{"compound": "the L12 Al3Sc(111) / Si-terminated fluorite NiSi2(111) junction", "system": "listed from the bottom up, matched at 3:7 surface cells, strained by up to 0.3%, each crystal's close-packed rows turned from the last one's by 11°", "method": "PBEsol + Landauer transport", "remark": "the same calculation in r2SCAN missed its lab check on sharp joins of pure metals; an idealized interface", "RA [fΩ m²]": 2.20, "average electron reflection probability R from the lower Al3Sc side [%]": 53.3, "average electron reflection probability on incidence from the upper NiSi2 [%]": 58.9, "Landauer conductance per unit cross-sectional area [×10¹⁵ S/m²]": 0.2555}
{"compound": "Σ51 (551)[1-10] symmetric tilt grain boundary in bcc W", "method": "PBEsol+SOC + Landauer transport", "remark": "the same calculation in r2SCAN missed its lab check", "RA [fΩ m²]": 1.28, "1 − T̄ (T̄ = mean electron transmission probability) [%]": 49.2, "Landauer conductance per unit cross-sectional area [×10¹⁵ S/m²]": 0.3859}
{"compound": "(111) interface with fcc Au below and fcc Ir above", "system": "listed from the bottom up, matched at 12:13 surface cells, strained by up to 1.5%, each crystal's close-packed rows turned from the last one's by 16°", "method": "PBEsol + Landauer transport", "remark": "the same calculation in r2SCAN missed its lab check; an idealized interface", "RA [fΩ m²]": 0.700, "R̄ (incident from bottom Au) [%]": 23.0, "R̄ (incident from top Ir) [%]": 66.0, "Landauer conductance per unit cross-sectional area [×10¹⁵ S/m²]": 0.6354}
{"compound": "melt-quenched TaN interlayer about 10 Å thick between bcc W(110) electrodes", "system": "the lowest in energy of 3 small samples, listed from the bottom up, close-packed rows parallel", "method": "LAK + Landauer transport", "remark": "the same calculation in r2SCAN missed its lab check on sharp joins of pure metals; a learned potential made the glass", "RA [fΩ m²]": 6.29, "1 − T̄ (T̄ = mean electron transmission probability) [%]": 81.5, "Landauer conductance per unit cross-sectional area [×10¹⁵ S/m²]": 0.1296}
{"compound": "asymmetric Σ3 (77-8)/(-1-14) grain boundary with a [1-10] tilt axis in bcc Ta", "method": "PBEsol + Landauer transport", "remark": "the same calculation in r2SCAN missed its lab check", "RA [fΩ m²]": 0.436, "⟨R⟩ for electrons impinging from the (77-8) grain [%]": 43.2, "⟨R⟩ for electrons impinging from the (-1-14) grain [%]": 44.3, "Landauer conductance per unit cross-sectional area [×10¹⁵ S/m²]": 1.003}
{"compound": "Σ31 (7-32)[11-2] symmetric tilt grain boundary in fcc Ir", "method": "r2SCAN + Landauer transport", "remark": "this method missed its lab check; may not be converged", "RA [fΩ m²]": 0.501, "1 − T̄ (T̄ = mean electron transmission probability) [%]": 50.4, "Landauer conductance per unit cross-sectional area [×10¹⁵ S/m²]": 1.007}
{"compound": "(011) twin boundary in C54 TiSi2", "system": "with a the shortest axis and c the longest", "method": "LAK + Landauer transport", "remark": "the same calculation in r2SCAN missed its lab check on pure metals' clean boundaries", "RA [fΩ m²]": 0.810, "1 − T̄ (T̄ = mean electron transmission probability) [%]": 33.3, "Landauer conductance per unit cross-sectional area [×10¹⁵ S/m²]": 0.4108}
{"compound": "hcp Ru(0001)–N–Ru(0001) junction with 3.5 N atoms per nm²", "system": "listed from the bottom up, close-packed rows parallel", "method": "r2SCAN + Landauer transport", "remark": "this method missed its lab check on sharp joins of pure metals; an idealized interface", "RA [fΩ m²]": 0.474, "1 − T̄ (T̄ = mean electron transmission probability) [%]": 44.6, "Landauer conductance per unit cross-sectional area [×10¹⁵ S/m²]": 0.9403}